Calculated properties

RuCoNi2Ge4 in Pm, No. 6 by DFT-PBEsol => shortest center-to-vertex distance in the Ge coordination polyhedron 2.296 Å, first-shell Ge bond distance (max.) 2.811 Å